PET-MAD-S 1.6 (machine-learned potential) gives Ga2Se2S (Cm) an atomic volume of 26.3 Å³/atom.